[DFT (r2SCAN)] Fe2CdOTe3 (space group Pmc2_1): total magnetic moment per atom = 0.0 μ_B/atom
[r²SCAN+rVV10] Au6AlP3 (space group P-1): density ρ = 11.74 g/cm^3, decomposition energy ΔE_d (compound minus competing phases) = 122 meV/atom, cohesion energy = 3.80 eV atom⁻¹, DOS(E_F) = 0.19 per eV per atom
[DFT (r2SCAN)] Pt5Ta4Ge5 (space group I-4), temperature: 900, doping: 20: n-type N_v*K* at 900 K and a carrier density of 10²⁰ cm⁻³ = 1.0, n-type power factor anisotropy at 900 K (best-axis peak over worst-axis value at the same doping) = 3.7, complexity factor N_v*K* at a hole doping level of 10²⁰ cm⁻³ and T = 900 K = 0.5, thermoelectric power factor (PF) anisotropy ratio, best/worst axis, with hole doping optimised for the best axis (T = 900 K) = 2.6
[r²SCAN+rVV10] TiCuTeO5 (space group Pmma): density ρ = 5.67 g/cm^3, decomposition energy ΔE_d (compound minus competing phases) = 123 meV/atom, cohesion energy = 5.00 eV atom⁻¹